Cs2Au2Hg (C2/c) | DFT (r2SCAN) | Au-site V_zz -23.0 ×10²¹ V/m² | EFG asymmetry parameter η at the Au site 0.47
HgAu2Te2 (C2/m) | r2SCAN+rVV10 | size of the Au NMR quadrupolar coupling C_Q 607 MHz | highest-frequency Au NQR line 305 MHz
CaIn6Ga2 (C2/m) | DFT (r2SCAN) | energy above hull (E_hull) 95 meV atom⁻¹
Ce2PtGa (Amm2) | DFT (r2SCAN) | mean Bader effective charge Q_B of Ce 1.33 e | mean Bader effective charge Q_B of Pt -1.73 e | mean Bader effective charge Q_B of Ga -0.93 e